- amorphous Al2O3 with 7.2 OH per nm², W(CO)6 adsorbed on a full inhibitor layer of aniline (bound by aniline + OH* → C6H6N* + H2O; 4.5 per nm²), less one molecule per cell,, 1.11 nm² cell: transition-state theory on r2SCAN+rVV10 (remark: not checked against measurements; one patch of a glass that a learned potential made; the slab has a lower form; with estimated vibrations) Arrhenius activation energy of molecular desorption at 250 °C 0.37 eV, log10 of the prefactor of molecular desorption in s⁻¹ at 250 °C 16.5, log10(k_des/s⁻¹) for molecular desorption at 150 °C 12.1, log10(k_des/s⁻¹) for molecular desorption at 250 °C 13.0
- a-InGaZnO (In:Ga:Zn = 4:1:1), Ga atom (bonded to 5 O; 3.85 Å from the defect) at interstitial H (charge -1; as H on metal; nearest metals In at 1.9 Å, In at 2.2 Å, In at 2.5 Å, In at 2.6 Å and Zn at 3.2 Å): LAK on r2SCAN geometries (remark: such values missed their lab check; a learned potential made the glass; usually not the lowest form at this charge; includes a lasting rearrangement of the glass) ⁷¹Ga QCC (C_Q) 8.2 MHz